Calculations on the reaction cyclo[C(CH(CH3)2)CHCH2C(CH3)CHCH]* → cymene* + H* on Ru(0001) (cymene: p-cymene) with r2SCAN+rVV10//rev-vdW-DF2 (remark: not checked against measurements) yield a reaction energy (each species adsorbed separately) of -0.78 eV.

With r2SCAN+rVV10, we obtain for a C atom (in C6H14NSi; bonded to 3 H and Si; one of 2 alike) of the adsorbed product of the step O-H* + SiMe3(NC4H8) → O-SiMe2(NC4H8)* + CH4 on α-cristobalite SiO2(101) with 4.9 single silanols per nm² (coverage 0.61 per nm²) (remark: the product may have lower forms) a bond length C-H of 1.09 Å, a bond length C-Si of 1.85 Å and a height above the adsorbate-free surface's top heavy atom of 1.9 Å.

With rev-vdW-DF2, we obtain for outward diffusion of H at the Al-terminated γ-TiAl(110) surface (indices of the four-atom cell, 1.5 H atoms/nm², from its most stable site up to 2.15 Å deep to that on the surface) (remark: not checked against measurements) an overall barrier (without zero-point energy) of 0.46 eV, a zero-point correction to the barrier of 0.04 eV and a rate prefactor (300 °C) of 5.8e+12 s⁻¹.

With r2SCAN+rVV10, we obtain for adsorbed TiCl4 on an unsupported WS2 monolayer (molecular adsorption, coverage 0.72 nm⁻²) a deformation energy of the surface of 0.00 eV, a deformation energy of the adsorbate of 0.00 eV, an interaction energy of the deformed adsorbate and surface of -0.41 eV, a nonlocal dispersion term of the adsorption energy of -0.32 eV, a zero-point energy change on adsorption of 0.01 eV and a highest harmonic wavenumber of the adsorbate of 501 cm-1.

Calculations on La-substituted Ga0.75Sc0.25N in the layered hexagonal phase, kept flat, with La at 16.7% cation-site occupancy (stress-free, Ga28Sc12La8N48 SQS supercell, one configuration) with HSE06 on r2SCAN+rVV10 geometries (remark: not checked against measurements) yield an energy relative to the wurtzite phase of 218.9 meV per formula unit.

With PBEsol on HSE06 geometries, we obtain for the B-vacancy pair (B_Si–v_N) in beta-silicon nitride (charge -1, spin 1/2, on the N site with 3 Si at a mean 1.73 Å, about Cs symmetry, nucleus: N with 3 Si at 1.71 to 1.80 Å, 1.8 Å from the atom with the most spin, mean of 2 alike) (remark: this charge is never the stable one) an isotropic ¹⁴N hyperfine coupling a of 22.2 MHz, an axial ¹⁴N hyperfine coupling b (A∥ = a + 2b) of 1.22 MHz, a quadrupole coupling eQVzz/h of ¹⁴N of -2.10 MHz and a net spin on the atom (in its Voronoi cell) of 0.033 electrons.

Calculations on Cr in an interstitial position in zinc-blende cadmium sulfide with r2SCAN with HSE06 band edges (remark: a lower state may be missing) yield a zero phonon line (hole capture at charge +1) of 1.05 eV, a relaxation energy (hole capture at charge +1) of 0.43 eV, a mean phonon energy (hole capture at charge +1) of 26 meV, a lower bound on the Huang Rhys factor (hole capture at charge +1) of 16.5, a classical barrier to nonradiative capture (hole capture at charge +1) of 0.23 eV and an emission width at 300 K (hole capture at charge +1) of 0.37 eV.

Calculations on a substitutional Ni impurity in face-centered cubic aluminum with r2SCAN (remark: the same calculation in PBEsol missed its lab check) yield a relaxation volume of -9.3 Å³, a slope of the formation energy with tensile biaxial strain in the (111) plane of 64 meV/% and a slope of the formation energy with tensile strain under uniaxial stress along [100] of 18 meV/%.

Calculations on a missing Hf atom in monoclinic hafnium oxide (charge -3, spin 1/2, about C1 symmetry, nucleus: Hf with 7 O at 2.06 to 2.22 Å, 3.17 Å from the atom with the most spin) with DD-PBE0 on HSE06 geometries (remark: this charge is never the stable one) yield a net spin on the atom (in its Voronoi cell) of -0.003 electrons.

Calculations on an H atom (neighbours Ga at 1.62 Å (which has 3 O), Zn at 1.84 Å (4 O); nearest O at 2.70 and 2.71 Å) at an O vacancy holding one H (charge -1; as H on metal; the missing O was bonded to 1 In, 1 Ga and 1 Zn; nearest metals Ga at 1.8 Å, Zn at 1.9 Å, In at 2.6 Å, Ga at 2.8 Å and Ga at 3.4 Å) in low-density amorphous InGaZnO4 (5.53 g/cm³) with r2SCAN (remark: such values missed their lab check, which had only other elements; a learned potential made the glass; metals trap two of the electrons, and in HSE06 such forms are almost never as stable as charge +1) yield a quadrupole coupling C_Q of ²H of 0.067 MHz and a field-gradient asymmetry η of 0.31.

With r2SCAN, we obtain for a substitutional Cu impurity in diamond cubic silicon (space group Fd-3m) (spin state with total moment 0 μB for defect charge -1 and 1 μB for defect charge -2) (remark: the spin is unsure; such values missed their lab check) an emission width at 0 K (hole capture at charge -2) of 0.09 eV.

With r2SCAN-D4/SMD//B3LYP-D4, we obtain for the aqueous oxidation of the Si-Si bond of SiH3-SiH3 (a cluster model of silicon) by peracetic acid with HF (+3 explicit H2O, [preassociated etchant] = 1 M, one-step oxidation) (remark: this method missed its lab check; the change with temperature is unreliable) a log10 of the Eyring rate per bond in s⁻¹ (80 °C, 1 mol/L of preassociated etchant) of -0.2.

With PBEsol ΔSCF on HSE06 geometries, we obtain for a Hf atom (bonded to 6 O at 1.99 to 2.30 Å and 1 Hf at 3.52 Å; 2.1 Å from the defect's centre; 4.0 Å into the orthorhombic Hf0.5Zr0.5O2 from the interface) at an O vacancy (charge -2; 5.7 Å into the orthorhombic Hf0.5Zr0.5O2 from the interface) in a stack of layer of (100)-oriented o-Hf0.5Zr0.5O2 with an amorphous SiO2 underlayer (remark: atoms' shifts narrowly missed their lab check; one small model of the interface; the alloy is an ordered stand-in; the frozen core made Hf's shifts 21% too large in test molecules) a core-level Hf 4f binding-energy shift (relative to the mean line inside the orthorhombic Hf0.5Zr0.5O2 without the defect) of -1.29 eV, an initial-state part of the Hf 4f shift (relative to the mean line inside the orthorhombic Hf0.5Zr0.5O2 without the defect) of -0.76 eV and a final-state (screening) part of the Hf 4f shift (relative to the mean line inside the orthorhombic Hf0.5Zr0.5O2 without the defect) of -0.53 eV.

With ωB97M-V//PBE0-D3(BJ) in PySCF, we obtain for the gas-phase reaction BiCl3 + H2O → BiCl2(OH) + HCl (remark: not checked against measurements) a reaction enthalpy at 298 K of 55.0 kJ/mol.

With r2SCAN+rVV10, we obtain for the reaction H(g) → H(surface) on initially bare Mo(110), after adsorbing 10.7 H per nm² (0.84 nm² cell) (remark: this method missed its lab check) a mean reaction energy (from zero up to this coverage) of -3.16 eV.

With r2SCAN ΔSCF, we obtain for Ge incorporated on the N sublattice in wurtzite gallium nitride (charge -1, atom: Ga with 3 N at 1.96 Å and 1 Ge at 2.21 Å, 2.2 Å from the defect) (remark: such values missed their lab check, which had only other elements) a core-level Ga 2p binding-energy shift (relative to the perfect crystal) of -0.96 eV, an initial-state part of the Ga 2p shift (relative to the perfect crystal) of -0.64 eV and a final-state (screening) part of the Ga 2p shift (relative to the perfect crystal) of -0.32 eV.

Calculations on the cleavage of the Si–N bond of the silicon nitride cluster model Si(NHSiH3)2(NH2)-NH2 by H3PO4 in aqueous solution (3 additional explicit H₂O, etchant at 1 mol L⁻¹, associative reaction path) with PBE0-D3(BJ)/SMD//B3LYP-D4 (remark: this method missed its lab check) yield a Gibbs energy of the reactant complex relative to the separated reactants (25 °C) of -15.1 kJ/mol, a Gibbs energy of the first transition state relative to the separated reactants (Si-O forms and H transfer, 25 °C) of 12.6 kJ/mol, a Gibbs energy of the intermediate relative to the separated reactants (adduct, 25 °C) of -54.3 kJ/mol, a Gibbs energy of the second transition state relative to the separated reactants (Si-N breaks, 25 °C) of -35.5 kJ/mol and a Gibbs energy of the product complex relative to the separated reactants (25 °C) of -111.5 kJ/mol.

Calculations on a substitutional Mn impurity in diamond-cubic germanium (spin state with total moment 4 μB for defect charge -1 and 5 μB for defect charge -2) with HISS + one-dimensional multiphonon theory with HSE06 coupling (remark: from an extrapolated curve; other routes probably dominate; such values missed their lab check badly, and real capture can be far faster) yield a direct multiphonon capture cross-section at 300 K (hole capture at charge -2) of 1.1e-21 cm².

With transition-state theory on rev-vdW-DF2//r2SCAN+rVV10 (no better than guessing on published processes), we obtain for the initial uptake of MoOCl4 after the inhibitor butylphosphonic acid (100 Pa; a layer with a one-molecule gap in each cell wherever it stays) on clean molybdenum (110) versus OH-terminated amorphous SiO2 (4.1 OH/nm²) (precursor partial pressure 10 Pa) (remark: this method missed its lab check on sticking probabilities; first steps on ideal surfaces, not a film's selectivity; one patch of a glass that a learned potential made; the slab has a lower form; this approach missed its lab check on selectivity; uptake on SiO2 is rough) a log10 of the uptake rate on Mo(110) over that on SiO2 (250 °C) of 8.3.

With ωB97M-V/SMD//B3LYP-D4, we obtain for intermediate INT1 of aqueous-phase Si–N bond scission by OH⁻ in the Si3N4 model cluster SiH(OH)2-NHSiH3 (3 further explicit waters, etchant at 1 mol/L, associative path; at this point: adduct) a Si-N Wiberg bond order (bond to the leaving group) of 0.70, an intrinsic atomic orbital charge on the central Si of 1.58 e and an intrinsic atomic orbital charge on the leaving N of -1.17 e.

Calculations on Hf(NO3)4 in the solid state (hypothetical molecular crystal built by substitution into the Ti analogue's structure, P21/c, 4 f.u. per primitive cell) with rev-vdW-DF2 (remark: this method missed its lab check on differences between like compounds; this functional's sublimation energies depend on the pseudopotentials) yield a static sublimation energy (no vibrations) of 83.0 kJ/mol, a sublimation enthalpy at 298 K of 77.6 kJ/mol, an energy to separate the crystal into unrelaxed molecules of 86.2 kJ/mol and an energy change of a free molecule on relaxing from its shape in the crystal of -3.2 kJ/mol.

With B3LYP-D4/C-PCM, we obtain for the first intermediate in the aqueous cleavage of the Si-O bond of SiH(OH)2-OSiH3 (a cluster model of hydrogen silsesquioxane) by water (helped by H3PO4) (3 further explicit waters, etchant at 1 mol/L, associative path; at this point: adduct) a Si-O distance (bond to the leaving group) of 1.716 Å.

With HSE06, we obtain for polar orthorhombic (Pca21) ZrO2 with Al on 6.25% of the cation sites, Sc on 6.25% of the cation sites and compensating vacancies on 3.12% of the O sites (stress-free, one quasi-random Zr28Al2Sc2O62 cell, single domain, axis 1 the long one and 3 along the polarization as counted from fluorite) (remark: not checked against measurements; the polar phase is strongly distorted; a more distorted form of the stress-free polar phase is lower) an elastic constant C44 of 70 GPa, an elastic constant C55 of 40 GPa and an elastic constant C66 of 83 GPa.

With r2SCAN+rVV10//rev-vdW-DF2, we obtain for solid Cu(C9H15N2)2 (C9H15N2 has SMILES CCN=C(C)C=C1CCC[N-]1) (molecular solid crystallizing in C2/c, primitive cell containing 2 formula units) (remark: the same calculation in rev-vdW-DF2 missed its lab check on differences between like compounds) a static sublimation energy (no vibrations) of 143.2 kJ/mol and a sublimation enthalpy at 298 K of 139.5 kJ/mol.

With r2SCAN-D4/SMD//B3LYP-D4, we obtain for the wet chemical oxidation of the Si-Si bond of SiH(SiH3)2-SiH3 (Si cluster model) with aqueous HOCl (extra explicit H2O: 3, etchant: 1 mol/L, mechanism: one-step oxidation) (remark: this method missed its lab check; the change with temperature is unreliable) a log10 of the Eyring rate per bond in s⁻¹ (80 °C, 1 mol/L of etchant) of 1.4.

Calculations on a surface Ir atom (bonded to 9 Ir, and to Br of the adsorbate; 1.2 Å below the adsorbate-free surface's top heavy atom; one of 2 alike) beside reacted HBr (split into Br (on Ir) and H (on O)) on Ir(111)-(2×2)-O (θ = 1/4, fcc sites) (coverage = 0.98/nm2) with r2SCAN+rVV10 (remark: other products may be lower) yield a shortest bond length Ir-Ir of 2.68 Å, a longest bond length Ir-Ir of 2.80 Å and a bond length Ir-Br (to the adsorbate) of 2.57 Å.

With transition-state theory on r2SCAN+rVV10, we obtain for tetrakis(dimethylamido)zirconium adsorbed on a full inhibitor layer of butanethiol (bound by BuSH → C4H9S* + ½ H2; 6.1 per nm²), less one molecule per cell, on bare Cu(111) (1.48 nm² cell) (remark: not checked against measurements; with estimated vibrations) a log10 of the rate constant of molecular desorption in s⁻¹ (150 °C) of 12.1.

With scalar-relativistic LDA, we obtain for a pair of neutral He and In atoms in vacuum (lowest electronic state found, relative to the separated-atom limit) (remark: not checked against measurements) an interaction energy (1.3 Å apart) of 6.215 eV, an interaction energy (1.4 Å apart) of 4.173 eV, an interaction energy (1.5 Å apart) of 2.827 eV, an interaction energy (1.6 Å apart) of 1.927 eV, an interaction energy (1.8 Å apart) of 0.895 eV and an interaction energy (2 Å apart) of 0.400 eV.

With scalar-relativistic r2SCAN, we obtain for a pair of neutral In and Os atoms in vacuum (lowest electronic state found, relative to the separated-atom limit) (remark: not checked against measurements; lacks spin-orbit coupling, which matters here) an interaction energy (1.1 Å apart) of 182.2 eV, an interaction energy (1.2 Å apart) of 118.2 eV, an interaction energy (1.3 Å apart) of 76.88 eV, an interaction energy (1.4 Å apart) of 50.13 eV, an interaction energy (1.5 Å apart) of 32.74 eV and an interaction energy (1.6 Å apart) of 20.90 eV.

With PBEsol on r2SCAN geometries, we obtain for Si migration by the vacancy mechanism in RuAl (space group Pm-3m) (on Al's site, paired with a vacancy of Al) (remark: the same calculation in r2SCAN missed its lab check; a structure wasn't relaxed in its final electronic state; an upper bound; the vacancy wasn't relaxed in its final electronic state) an activation energy of diffusion at a fixed vacancy concentration of 3.14 eV.

With rev-vdW-DF2, we obtain for Rh(cyclo[CCHCHCHCH]) adsorbed on Si-terminated MnP-type RhSi(011) (axes b < a < c) (remark: this method missed its lab check) a formation energy (against Rh(s), CH4(g) and H2(g)) of 5.11 eV.

Calculations on a free-standing (001) nanofilm (thickness 1.17 nm) of tungsten disilicide (space group I4/mmm) (9 atomic planes, both surfaces ending in Si 1.29 Å above the adjacent W plane as cut) with RPBE on rescaled r2SCAN geometries (remark: this method missed its lab check on elements' work functions) yield a work function of 4.42 eV.